r2SCAN gives a neutral Zr-on-Mg antisite in Li2MgZrSe4 in P2/m (32-atom cell) a calculated widest gap near the Fermi level of 1.088 eV and a calculated gap between filled and empty levels of 0.000 eV.

HSE06 predicts that a neutral O vacancy defect (Vac$_{O}$) (site 2 of 4) in Mg$_2$GeSi$_2$O$_8$ in #12 (calculated in a cell of 26 atoms) has a calculated widest gap near the Fermi level of 5.013 eV and a calculated gap between filled and empty levels of 5.013 eV.

optB88-vdW predicts that gamma-InSe in R3m has a calculated widest gap near the Fermi level of 0.315 eV and a calculated gap between filled and empty levels of 0.315 eV. Measurements on InSe (R3m) find a band gap of 1.32 eV (rhombohedral, indirect).

DSH gives a neutral S vacancy (site 3 of 3) in Ca2SnS4 in Ama2 (28-atom cell) a calculated widest gap near the Fermi level of 3.459 eV and a calculated gap between filled and empty levels of 3.459 eV. Measurements on undoped Ca2SnS4 (orthorhombic) find a band gap of 2.32 eV.

evGW0@r2SCAN predicts that As incorporated on the P sublattice (As$_{P}$) (next to 4 Al) in GaAl$_2$P$_3$ in #186 (1 out of 18) has a calculated widest gap near the Fermi level of 2.362 eV and a calculated gap between filled and empty levels of 2.362 eV.

PBEsol gives O substituting for S in Cs2SeS2 in Cmc21 (1 in 12) a calculated widest gap near the Fermi level of 0.879 eV and a calculated gap between filled and empty levels of 0.879 eV.

DD-RSH-CAM predicts that Co incorporated on the W sublattice (Co$_{W}$) in 2H-tungsten diselenide (1 out of 8) (remark: doubtful) has a calculated widest gap near the Fermi level of 0.557 eV. Experimentally, WSe2 (P63/mmc) has a band gap of 1.2 eV (n-type).

HSE06 gives BaGd$_2$PdO$_5$ in #127 a calculated widest gap near the Fermi level of 4.102 eV, a calculated gap between filled and empty levels of 4.102 eV and a largest spin moment on one atom of 6.918 μB.

HSE06 gives Br incorporated on the O sublattice (Br$_{O}$) (next to 3 Ga) in Ga$_4$TiO$_8$ in #2 (1 out of 16) a calculated widest gap near the Fermi level of 3.588 eV and a calculated gap between filled and empty levels of 0.000 eV.

BLYP gives a neutral Sc vacancy defect (Vac$_{Sc}$) (site 2 of 2) in YSc$_3$Al$_2$N$_6$ in #10 (calculated in a cell of 24 atoms) a calculated widest gap near the Fermi level of 0.793 eV and a calculated gap between filled and empty levels of 0.000 eV.

HSE06 predicts that Se incorporated on the O sublattice (Se$_{O}$) (site 4 of 11) in Bi$_4$Ta$_2$O$_{11}$ in #2 (1 out of 22) has a calculated widest gap near the Fermi level of 3.416 eV and a calculated gap between filled and empty levels of 3.416 eV.

HSE06 predicts that a neutral interstitial O atom (O$_{i}$) in RaHfS$_3$ in #38 (calculated in a cell of 30 atoms) has a calculated widest gap near the Fermi level of 1.587 eV and a calculated gap between filled and empty levels of 1.587 eV.